Task: estimate the HSE06@PBE result for an atomically thin sheet of 3R-zirconium(II) chloride [R3m, no. 160] (thickness of 2 layers).
Answer: EA 2.7 eV

Task: estimate the PBEsol result for cobalt tetraboride(010) [Pnnm, no. 58] (10.6 Å thick film).
Answer: WF 5.5 eV